Simulation summary

We ran GGA-PBE on VWC (space group Pmn2$_{1}$, orthorhombic) and found that its N(E) within ~0.2 eV of E$_{F}$ is 0.537 states/eV per atom.
We ran GGA-PBEsol on SiGe (space group Fmmm) and found that its minimum optical phonon frequency ω$_{min}$ at the Γ point (imaginary modes negative) is 100.2 1/cm.
We ran LDA on Ga3AlAs4 (space group R3m) and found that its theoretical E$_{g}$ (direct) is 0.545 eV. When Ga0.75Al0.25As (alloy, F-43m) is measured, the band gap is 1.81 eV (film, 300 K, direct, reflectivity).
When Ba$_{2}$ZnOsO$_{6}$ (space group Fm$\bar{3}$m, cubic) (under 3 GPa pressure) is calculated with GGA-PBE, the N(E) within ~0.2 eV of E$_{F}$ is 0.456 states/eV per atom, the spin polarisation of the electronic states near the Fermi level is 88.92 % and the largest on-site spin moment is 1.260 Bohr magnetons.
We ran GGA-PBEsol on AuIn (space group P4/mmm, tetragonal) (+3% [001] uniaxial strain) (remark: without LO-TO splitting) and found that its highest Γ-point phonon frequency is 94 1/cm.
We ran GGA-PBE on Ge$_{3}$SiO$_{8}$ (space group C2, monoclinic) (-0.8% (010) biaxial strain) and found that its longest Si bond length in the first coordination shell is 1.637 angstrom and its strain perpendicular to the (010) plane is 0.355 %.
When Ba2NbTiO6 (space group P4/mmm) (-2% biaxial strain in the (110) plane) is calculated with GGA-PBEsol, the volume per atom is 12.8 Å³ per atom.
We ran GGA-PBEsol on GeSiN$_{2}$O (space group P2$_{1}$, monoclinic) (-0.75% (010) biaxial strain) and found that its E$_{strain}$ is 1.324 meV per atom and its average in-plane normal stress (+ tensile, − compressive) is -1.850 GPa.